{"compound": "a-SiO2 with a surface OH coverage of 4.1 per nm²", "system": "reaction O-H* + Ru(EtCp)2 → O-Ru(EtCp)* + EtCpH (Ru(EtCp)2 = bis(ethylcyclopentadienyl)ruthenium) at a full inhibitor layer of (diethylamino)trimethylsilane (bound by SiMe3(NEt2) + H* → SiC3H9* + C4H11N; 2.8 per nm²), less one molecule per cell,, 1.45 nm² supercell, gas pressure 10 Pa", "method": "transition-state theory on r2SCAN+rVV10", "remark": "not checked against measurements; one patch of a glass that a learned potential made; the slab has a lower form; with estimated vibrations", "log10 of the rate constant of desorption of the gaseous product in s⁻¹ (250 °C)": 9.6}